crystal & space group & case & method & remark & result \\
\hline
4H-silicon carbide & P6₃mc & point defect Rhᵢ, 4H polytype, charge +2, spin 1/2, about Cs symmetry, nucleus: Si with 4 C at 1.87 to 1.89 Å, 3.74 Å from the atom with the most spin & r²SCAN on HSE06 geometries & - & Voronoi atomic spin population ρ 0.017 electrons \\
GaAlSb₂ & P4̄m2 & point defect Ir_Ga, ordered alloy & r²SCAN+rVV10 & this charge state isn't settled & iridium Bader net charge at a total defect charge of 0 -0.70 e; iridium Bader net charge at a total defect charge of -1 -0.74 e \\
wurtzite AlN & P63mc & C on Al's site, net spin 0 μB at charge -1 and 1 μB at charge -2, in a metastable form at charge -1 & HISS & it has rearranged away from the named sites; one charge is never the lowest (negative U); one vibration describes it poorly; such barriers missed their lab check, and real ones can be far lower & classical electron trapping barrier from configuration-coordinate potential energy curves, defect charge -1 before capture 0.58 eV \\
bixbyite indium oxide & Ia3̄ & point defect Fe_In, indium site with S₆ site symmetry, charge +1, 4 unpaired electrons, no scattering by free carriers, 1e20 defects per cm³ & r²SCAN + T-matrix and Boltzmann transport & this method missed its lab check on dopants that give free carriers; the defect's scattering is probably a little low; leaves out scattering by the defect's spin or reorientation; the change in the bonds probably reaches beyond the atoms calculated & κ_lat(200 K) 19.6 W m-1 K-1; κ_lat(400 K) 8.95 W m-1 K-1; κ_lat(600 K) 6.05 W m-1 K-1 \\